rock-salt LuS [#225] | HSE06 (remark: not checked against measurements) | combined area of the spin-up and spin-down Fermi surfaces 32.6 Å⁻² | average Fermi velocity 11.5 ×10⁵ m/s | DOS at E_F 0.380 states/(eV atom)
LuCd2 [P6/mmm] | r2SCAN (remark: not checked against measurements; the lattice has imaginary phonons at 295 K in one or more functionals) | combined area of the spin-up and spin-down Fermi surfaces 29.0 Å⁻² | average Fermi velocity 8.01 ×10⁵ m/s | DOS at E_F 0.576 states/(eV atom)
half-Heusler MgAuSn | RPBE (remark: not checked against measurements) | combined area of the spin-up and spin-down Fermi surfaces 23.7 Å⁻² | average Fermi velocity 10.3 ×10⁵ m/s | DOS at E_F 0.359 states/(eV atom)
TiB [Pnma] | HSE06 (remark: not checked against measurements) | combined area of the spin-up and spin-down Fermi surfaces 28.5 Å⁻² | average Fermi velocity 5.50 ×10⁵ m/s | DOS at E_F 0.347 states/(eV atom)